Compound	Space group	System	Method	Remark	Result
ruthenium metal	P6_3/mmc, no. 194	(0001) cleavage with As replacing Ru atoms at the fracture plane, 3.95 As per nm² or 1 per 4 primitive cells of the plane, neutral cell, cut between atomic planes 2.13 Å apart	r2SCAN	not checked against measurements; r2SCAN probably overstates the clean faces' magnetism	W_sep(with As) − W_sep(pure) per As atom for rigid cleavage -2.13 eV; ideal cleavage strength (rigid separation) 31.8 GPa; relative change in peak traction with respect to the pure crystal -19.8 %
Mg diffusion along the Σ9 (114)[1-10] symmetric tilt grain boundary in bcc Mo	-	-	RPBE	the same calculation in r2SCAN missed its lab check	Q = E_f + Em along [22-1] (E_f = 0 if no defect must form) 3.56 eV